monoclinic ZrO2 (#14), substitutional Fe impurity at the Zr site (Fe_Zr), charge +2, spin 3, about C1 symmetry, nucleus: Zr with 7 O at 2.04 to 2.28 Å, 3.13 Å from the atom with the most spin; DD-PBE0 on HSE06 geometries (remark: not checked against measurements); quadrupole coupling eQVzz/h of ⁹¹Zr: -22.1 MHz